DFT results

| compound | space group | theory | result |
|---|---|---|---|
| V contact on SiGe(001) | - | r²SCAN with HSE06 band edges | n-type barrier height 0.616 eV; p-type barrier height 0.419 eV |
| NdScSb | I4/mmm, no. 139 | DFT-r2SCAN | rigidity modulus 37 GPa; tensile modulus 93 GPa |
| Pnma SrTa2O6(001) on Fm-3m PbSe(110) | - | r²SCAN+rVV10 with HSE06 band edges | VBM of SrTa2O6 relative to PbSe -3.35 eV; CBM of SrTa2O6 relative to PbSe 1.14 eV |
| TiTaC2 | R-3m, no. 166 | DFT-r2SCAN | bulk modulus B0 298 GPa |
| Hf2TiN3 | P-3m1, no. 164 | DFT-r2SCAN | total magnetic moment per atom 0.00 μ_B/atom |
| Ag2ZnSnS4(103)/RbCaF3(110) interface | - | r²SCAN+rVV10 | interfacial work of separation 0.705 J/m²; minimum distance across the interface d_min 2.02 Å; interface dipole 0.958 eV |
| CoPt(100)/CdTe(110) interface | - | r²SCAN+rVV10 | minimum distance across the interface d_min 2.64 Å; interface dipole 0.369 eV |
| NaCl(100)/NaLuS2(0001) interface, coincidence cell 2 | - | r²SCAN+rVV10 | interfacial work of separation 0.363 J/m²; minimum distance across the interface d_min 2.53 Å; interface dipole 1.69 eV |